Calculated properties

We ran DFT-PBE on a tungsten-for-hafnium substitution in rock-salt hafnium(III) nitride (space group Fm-3m) (dopant: W, 25%) and found that its lattice constant a is 4.490 Å, its mean distance from the doped site to its 6 nearest neighbours is 2.260 Å and its change in volume per atom is -2.942 %.
When TiAlO3 (space group R-3) is calculated with DFT-PBE, the lattice constant a is 4.934 Å, the lattice constant c is 13.88 Å, the density is 4.184 g/cm³, the mean distance to the nearest neighbour is 1.903 Å and the shortest distance between two atoms is 1.873 Å.